First-principles data

At the PBEsol ΔSCF on r2SCAN+rVV10 geometries level, a surface W atom (bonded to 10 W, and to 2 C of the adsorbate; 0.1 Å above the adsorbate-free surface's top heavy atom) beside reacted thiophene (split into C4H4 (on W) and S (on W)) on bare W(110) (coverage 0.88 per nm²) (remark: its lab check passed, but had no case like this; other products may be lower) shows a core-level W 4f7/2 binding energy (from the Fermi level, calibrated to one measured line) of 31.27 eV and a core-level W 4f7/2 binding-energy shift (relative to the substrate's own line) of -0.12 eV.
At the PBEsol ΔSCF on r2SCAN+rVV10 geometries level, a W atom (bonded to 4 N, and to 2 O of the surface) of intact adsorbed W(NtBu)2(NMe2)2 on clean (0001) face of Al2O3 in the alpha phase (adsorbate coverage of 0.73 per nm²) (remark: its lab check passed, but had no case like this; its calibration, in a metal, may not carry over; less sure, as electrons probably drifted into a level that the hole pulls down; less sure for a transition metal in a compound) shows a core-level W 4f7/2 binding energy (from the vacuum level of the adsorbate-free surface, calibrated to one measured line) of 39.45 eV.
At the r2SCAN ΔSCF level, a W atom (bonded to 2 O at 2.10 to 2.33 Å and 8 W at 2.70 to 3.29 Å; in the electrode's outer plane) in a stack of a-HfO2 between tungsten (110) contacts (remark: atoms' shifts narrowly missed their lab check; one small model of the interface; the stack has a lower, rebuilt form) shows a core-level W 4f7/2 binding energy (from the Fermi level, calibrated to one measured line) of 31.51 eV and a core-level W 4f binding-energy shift (relative to the mean line inside the electrode) of 0.42 eV.
According to PBEsol ΔSCF on r2SCAN+rVV10 geometries, a W atom (in Cl2OW; bonded to O and 2 Cl, and to Si of the surface) of reacted WOCl4 (split into Cl2OW (on Si) and 2 × Cl (on Si)) on bare Si(100) slab with p(2×2) dimer buckling (adsorbate coverage of 0.85 per nm²) (remark: its lab check passed, but had no case like this; its calibration, in a metal, may not carry over; other products may be lower; less sure, as electrons probably drifted into a level that the hole pulls down; less sure for a transition metal in a compound) has a core-level W 4f7/2 binding energy (from the vacuum level of the adsorbate-free surface, calibrated to one measured line) of 37.64 eV.
At the LAK ΔSCF on r2SCAN geometries level, a W atom (bonded to 13 W at 2.68 to 3.38 Å; 1.6 Å into the electrode from the electrode's outer plane that the polarization points away from) in a stack of W(001)/orthorhombic Hf0.5Zr0.5O2/W(001) stack with 6.0 extra O atoms per nm² (remark: atoms' shifts narrowly missed their lab check; one small model of the interface; the stack has a lower, rebuilt form) shows a core-level W 4f7/2 binding energy (from the Fermi level, calibrated to one measured line) of 30.94 eV and a core-level W 4f binding-energy shift (relative to the mean line inside the electrode) of -0.10 eV.
At the HSE06 ΔSCF on HSE06+D3(BJ) geometries level, the mean line of the regular W atoms inside the monolayer WSe2 in a stack of h-BN on monolayer WSe2 (remark: one small model of the interface) shows a core-level W 4f7/2 binding energy (from the valence band maximum of monolayer WSe2, calibrated to one measured line) of 31.71 eV.
At the RPBE ΔSCF on r2SCAN+rVV10 geometries level, a W atom (bonded to 6 F) of gaseous tungsten hexafluoride (WF6) (molecule in isolation) (remark: its lab check passed, but lacked some of these elements; its calibration, in a metal, may not carry over; functionals disagree widely; less sure for a transition metal in a compound) shows a core-level W 4f7/2 binding energy (from the vacuum level, calibrated to one measured line) of 45.18 eV.
According to r2SCAN ΔSCF on r2SCAN+rVV10 geometries, a W atom (bonded to 6 F, and to Si of the surface) of intact adsorbed WF6 on bare NiSi (010) substrate (Pnma axes, b < a, c) (adsorbate coverage of 0.89 per nm²) (remark: its lab check passed, but had no case like this; the thin slab distorts; the surface is metastable, as it has a lower form; partly dissociated, with a bond stretched by over 18%; its calibration, in a metal, may not carry over; at best metastable, as a reacted form is lower; less sure for a transition metal in a compound) has a core-level W 4f7/2 binding energy (from the Fermi level, calibrated to one measured line) of 33.98 eV.
According to PBEsol ΔSCF on r2SCAN+rVV10 geometries, a W atom (in Cl3OW; bonded to O and 3 Cl, and to 2 Ru and Al of the surface) of reacted WOCl4 (split into Cl3OW (on Al and Ru) and Cl (on Al and Ru)) on clean RuAl(110) surface (adsorbate coverage of 1.00 per nm²) (remark: its lab check passed, but had no case like this; its calibration, in a metal, may not carry over; other products may be lower; less sure for a transition metal in a compound) has a core-level W 4f7/2 binding energy (from the Fermi level, calibrated to one measured line) of 32.81 eV.
At the HSE06 ΔSCF on r2SCAN+rVV10 geometries level, a W atom (in C10H24N3W; bonded to 3 N, and to N of the surface) of the adsorbed product of the step N-H* + W(NtBu)2(NMe2)2 → N-W(NtBu)2(NMe2)* + HNMe2 on β-Si3N4(0001) with 6.0 NH2 and 6.0 NH per nm² (coverage 0.67 per nm²) (remark: its lab check passed, but had no case like this; its calibration, in a metal, may not carry over; the product may have lower forms; less sure for a transition metal in a compound) shows a core-level W 4f7/2 binding energy (from the vacuum level of the adsorbate-free surface, calibrated to one measured line) of 37.78 eV.